{"compound": "an N vacancy with added O near the interface of Si3N4 on Si(001)", "system": "2.1 Å into the amorphous Si3N4 from interface 1", "method": "HSE06", "remark": "one site in one model; shallow levels aren't counted; includes a wider rearrangement of the stack; the defect moves or rebonds away from this site", "preferred charge state for a Fermi level at the Si valence-band edge [e]": 1, "stable charge state at the Si CBM [e]": -1}
{"compound": "HfO2/SiO2 stack on Si(110)", "system": "Si dangling bond (backed by three Si, a centre of the Pb family) near the interface, 0.6 Å deep in Si, interface 4, bottom Si(110)/SiO2 interface", "method": "r2SCAN", "remark": "one site in one model; shallow levels aren't counted", "preferred charge state for a Fermi level at the Si valence-band edge [e]": 0.00, "stable charge state at the Si CBM [e]": -1}